Simulation summary

Formula  Space group  System  Theory  Theoretical CBM − VBM energy difference with spin-orbit interaction (negative for overlap) [eV]
AgGaTe₂  I4̄2d, No. 122  temperature: 300, doping: 20  r2SCAN's bands with HSE06's correction to the gap (with spin-orbit coupling)  1.00
CaSn4Te5  I4/mmm  temperature: 300, doping: 20  DFT-r2SCAN  0.19
RuGa3  P42/mnm  temperature: 300, doping: 20  r2SCAN's bands with HSE06's correction to the gap (with spin-orbit coupling)  0.80
Cu₂GeSe₂S  Cc, No. 9  temperature: 300, doping: 20  DFT-r2SCAN  0.11
CsYHgTe₃  Cmcm, No. 63  temperature: 300, doping: 20  r2SCAN's bands with HSE06's correction to the gap (with spin-orbit coupling)  1.53
orthorhombic ZnSnN2  Pna21  temperature: 300, doping: 20  r2SCAN's bands with HSE06's correction to the gap (with spin-orbit coupling)  1.34
InSbSi₂Te₆  R3, No. 146  temperature: 300, doping: 20  r2SCAN's bands with HSE06's correction to the gap (with spin-orbit coupling)  0.92
YCu₃S₃  R3̄, No. 148  temperature: 300, doping: 20  r2SCAN's bands with HSE06's correction to the gap (with spin-orbit coupling)  2.21